Calculated properties

Compound; Symmetry; Case; Functional; Remark; Result
ScNi₂In; Immm, #71; -; r2SCAN; doubtful: the average over energy may be far from the value at the Fermi level itself, and can even change the other way; near-Fermi-level density of states (DOS, window half-width ≈ 0.4 eV) 0.647 states/eV per atom
YLuAgO₂; I4mm, #107; -; PBEsol; -; "near-Fermi-level density of states (DOS, window half-width ≈ 0.4 eV) 0.196 states/eV per atom; Γ-point frequency of the computational cell's topmost phonon branch 605.1 1/cm; energy of mixing ΔE_mix (reference states: Y₂AgO₂ and Lu₂AgO₂, both in space group I4/mmm) 2.151 meV atom⁻¹"
zinc telluride; P6₃/mmc, #194; -; LDA (VWN); -; near-Fermi-level density of states (DOS, window half-width ≈ 0.4 eV) 0.378 states/eV per atom
ZrTa₃Si₃GeTe₄; Cm, #8; -; HSE12s; -; near-Fermi-level density of states (DOS, window half-width ≈ 0.4 eV) 0.318 states/eV per atom
Al₃N₂As; P3m1, #156; -; r2SCAN; -; near-Fermi-level density of states (DOS, window half-width ≈ 0.4 eV) 0.089 states/eV per atom
Pt₅Sn; C2/m, #12; -; TPSS; -; near-Fermi-level density of states (DOS, window half-width ≈ 0.4 eV) 0.785 states/eV per atom
lithium auride; P4/nmm, #129; superlattice period 4 + 4; r2SCAN; -; near-Fermi-level density of states (DOS, window half-width ≈ 0.4 eV) 0.298 states/eV per atom
Ni2Pt2Al; C2/m; -; PBEsol; -; "near-Fermi-level density of states (DOS, window half-width ≈ 0.4 eV) 1.108 states/eV per atom; Γ-point frequency of the computational cell's topmost phonon branch 333.3 1/cm; energy of mixing ΔE_mix (reference states: Ni₄Al and Pt₄Al, both in space group I4/m) -73.57 meV atom⁻¹"
Mo₄Ag; P1̄, #2; -; PBEsol; -; near-Fermi-level density of states (DOS, window half-width ≈ 0.4 eV) 0.905 states/eV per atom
Sr₂IrPtC₂; Pmmm, #47; -; LDA; -; near-Fermi-level density of states (DOS, window half-width ≈ 0.4 eV) 0.410 states/eV per atom
Zr₆RuAlC₄; P6̄m2, #187; -; LAK; -; near-Fermi-level density of states (DOS, window half-width ≈ 0.4 eV) 0.330 states/eV per atom
BaCrSO; P2₁/m, #11; -; EV93; -; "near-Fermi-level density of states (DOS, window half-width ≈ 0.4 eV) 0.610 states/eV per atom; maximum local spin moment 2.819 μB"
TaTiNb₄Si₄; P4/m, #83; -; HSE06; -; near-Fermi-level density of states (DOS, window half-width ≈ 0.4 eV) 0.383 states/eV per atom
Hf₃WSe₅Te₃; P3m1, #156; -; HISS+SOC; -; near-Fermi-level density of states (DOS, window half-width ≈ 0.4 eV) 0.182 states/eV per atom
Nb₃Mo₂WB₆; C2, #5; -; HSE06; -; near-Fermi-level density of states (DOS, window half-width ≈ 0.4 eV) 0.296 states/eV per atom
CrPdNi₄; F4̄3m, #216; -; r2SCAN; not the ground state; "near-Fermi-level density of states (DOS, window half-width ≈ 0.4 eV) 1.656 states/eV per atom; spin polarization near EF -13.13 %; maximum local spin moment 3.423 μB"
Rh₃Pt₆Zn₂Cd; C2/m, #12; -; r2SCAN+rVV10+SOC; -; "near-Fermi-level density of states (DOS, window half-width ≈ 0.4 eV) 0.730 states/eV per atom; energy of mixing ΔE_mix (reference states: RhPt₂Zn and RhPt₂Cd, both in space group Cmmm) 5.713 meV atom⁻¹"
Zr6InGa2N3; C2/m; -; HSEsol; -; near-Fermi-level density of states (DOS, window half-width ≈ 0.4 eV) 0.314 states/eV per atom
Pt₃VSe₂Te₆; P3m1, #156; -; rVV10; -; "near-Fermi-level density of states (DOS, window half-width ≈ 0.4 eV) 0.636 states/eV per atom; spin polarization near EF 12.40 %; maximum local spin moment 1.449 μB"
CsAg₂Bi; Pmmn, #59; -; r2SCAN+rVV10; -; near-Fermi-level density of states (DOS, window half-width ≈ 0.4 eV) 0.154 states/eV per atom
La₃YSc₄Sb₄; I4mm, #107; under +1.8% shear between [001] and [100]; rev-vdW-DF2; -; near-Fermi-level density of states (DOS, window half-width ≈ 0.4 eV) 1.186 states/eV per atom
TiWGe₂Si₂; F222, #22; -; r2SCAN; -; near-Fermi-level density of states (DOS, window half-width ≈ 0.4 eV) 0.314 states/eV per atom
Ta₃NbMo₃Pt; Pmmm, #47; -; HSE06; -; "near-Fermi-level density of states (DOS, window half-width ≈ 0.4 eV) 0.448 states/eV per atom; Γ-point frequency of the computational cell's topmost phonon branch 264.6 1/cm; energy of mixing ΔE_mix (reference states: Nb₄Mo₃Pt and Ta₄Mo₃Pt, both in space group Pmmm) 2.172 meV atom⁻¹"
PtPd2Al; Fmmm; -; rMS-RPBEl; -; near-Fermi-level density of states (DOS, window half-width ≈ 0.4 eV) 0.586 states/eV per atom
MgLu₃O; R3̄m, #166; lattice parameters set to MgGd₃O values; PBEsol; -; "near-Fermi-level density of states (DOS, window half-width ≈ 0.4 eV) 0.761 states/eV per atom; Γ-point frequency of the computational cell's topmost phonon branch 285.0 1/cm"
Zr2Pt2Se7Te; P3m1; +1.5% uniaxial strain along [1-100], other dimensions held; HSE06+D3(BJ); -; "near-Fermi-level density of states (DOS, window half-width ≈ 0.4 eV) 0.164 states/eV per atom; energy difference ΔE with respect to the unstrained lattice 2.321 meV atom⁻¹; uniaxial stress (+ tensile, − compressive) 2.231 GPa"
RhCu₅; P2/m, #10; -; N12; -; near-Fermi-level density of states (DOS, window half-width ≈ 0.4 eV) 0.509 states/eV per atom
MoRu₂Si; P4/mmm, #123; -; HSE06; -; near-Fermi-level density of states (DOS, window half-width ≈ 0.4 eV) 0.419 states/eV per atom
In₄BiSb₂Se; I4̄2m, #121; -; r2SCAN+SOC; -; "near-Fermi-level density of states (DOS, window half-width ≈ 0.4 eV) 0.286 states/eV per atom; energy of mixing ΔE_mix (reference states: In₄Sb₃Se and In₄Bi₃Se, both in space group I4̄2m) -0.396 meV atom⁻¹"
Hf₂NbRh₆Zn₃; Immm, #71; -2.25% strain applied along the [010] axis; PBEsol; -; "near-Fermi-level density of states (DOS, window half-width ≈ 0.4 eV) 0.445 states/eV per atom; energy difference ΔE with respect to the unstrained lattice 2.272 meV atom⁻¹; uniaxial stress (+ tensile, − compressive) -2.538 GPa"
Ti₄NiAg; P4/mmm, #123; -; r2SCAN+rVV10; -; near-Fermi-level density of states (DOS, window half-width ≈ 0.4 eV) 0.697 states/eV per atom
Mg₂CoCu₃; R3̄m, #166; -; r2SCAN; -; "near-Fermi-level density of states (DOS, window half-width ≈ 0.4 eV) 0.848 states/eV per atom; Γ-point frequency of the computational cell's topmost phonon branch 321.6 1/cm"